1. ScMg<sub>2</sub>SnC (P4/mmm): r2SCAN meta-GGA reflectance (450 nm) 41 %, reflectance (550 nm) 40 %, reflectance (633 nm) 48 %, reflectance (650 nm) 51 %
2. FrMgFeF<sub>6</sub> (Imma): r²SCAN+U shifted to the HSE06 gap refractive index at long wavelengths 1.52, electronic permittivity 2.30, refractive index at 589 nm 1.53, birefringence at long wavelengths 0.008, birefringence at 589 nm 0.009, Abbe number 57
3. Hf<sub>2</sub>Pt<sub>3</sub>Au<sub>3</sub> (R32): r2SCAN meta-GGA formation energy -0.76 eV/atom
4. Ca<sub>3</sub>Y<sub>3</sub>Pt<sub>4</sub> (Amm2): r2SCAN meta-GGA plasma frequency 2.75 eV, rms Fermi velocity 3.24 ×10⁵ m/s, resistivity times mean free path 23.2 ×10⁻¹⁶ Ω m², lowest plasma frequency 2.50 eV, highest plasma frequency 3.14 eV, resistivity times mean free path along best axis 17.8 ×10⁻¹⁶ Ω m²
5. layered perovskite RbLaTa<sub>2</sub>O<sub>7</sub>: r2SCAN meta-GGA hole mass (in the ab plane) 2.2 m_e, hole mass (along c) 11 m_e
6. BaLaSn (I4/mmm): r2SCAN meta-GGA interband ε2 (3 eV) 8.4, interband ε2 (5 eV) 6.1
7. Zr<sub>6</sub>CoAu<sub>2</sub> (P-62m): r2SCAN meta-GGA shear modulus 27.0 GPa, Young's modulus 75.4 GPa, Poisson ratio 0.40, density 9.13 g/cm³, hydrostatic bulk modulus 123 GPa, universal anisotropy index 0.16
8. Au<sub>5</sub>Zn<sub>2</sub>In (Cmmm): r2SCAN meta-GGA interband ε2 (3 eV) 7.9, interband ε2 (5 eV) 4.0
9. lammerite (Cu<sub>3</sub>(AsO<sub>4</sub>)<sub>2</sub>): r2SCAN meta-GGA shear modulus 49.5 GPa, Young's modulus 129 GPa, Poisson ratio 0.30, density 5.24 g/cm³, hydrostatic bulk modulus 109 GPa, universal anisotropy index 0.26; vs lab value: density 5.18 g/cm³ (lammerite)
10. NaSrIrH<sub>6</sub> (F-43m): r2SCAN meta-GGA volume 11.5 Å³/atom
11. BaAg2S2 (P-3m1): HSE06 hybrid DFT calculated least direct gap 1.97 eV, calculated band gap with spin-orbit coupling 1.96 eV
12. CoGa<sub>2</sub>Cl<sub>8</sub> (C2/c): r²SCAN+U+rVV10 mean spins with what they induce (Co) 3 μB
13. Ir<sub>8</sub>Pd (I4/mmm): r2SCAN meta-GGA reflectance (450 nm) 75 %, reflectance (550 nm) 75 %, reflectance (633 nm) 77 %, reflectance (650 nm) 77 %
14. Hf2Ir5Sn (Pbam): r2SCAN meta-GGA states at the Fermi level per eV per atom of its element (Hf 5d) 0.12, states at the Fermi level per eV per atom of its element (Ir 5d) 0.42, states at the Fermi level per eV per atom of its element (Sn 5s) 0.014, states at the Fermi level per eV per atom of its element (Sn 5p) 0.098
15. Sr<sub>3</sub>Mn<sub>4</sub>Ge<sub>4</sub> (I-43m): r2SCAN meta-GGA states at the Fermi level 0.15 per eV per atom
16. Co<sub>3</sub>(P<sub>2</sub>O<sub>7</sub>)<sub>2</sub> (P2<sub>1</sub>/c): r²SCAN+U bulk over shear modulus 1.32, longitudinal sound speed 6.16 km/s, transverse sound speed 3.78 km/s, mean sound speed 4.17 km/s, Debye temperature 548 K, minimum lattice thermal conductivity 1.5 W/(m K)